Computed values

- monoclinic GaAl2Zn6V3 [C2/m], -2.25% biaxial (001) strain at constant perpendicular cell length: PET-OMat-S (machine-learned potential) (remark: without LO-TO splitting) highest zone-center phonon frequency 364 cm-1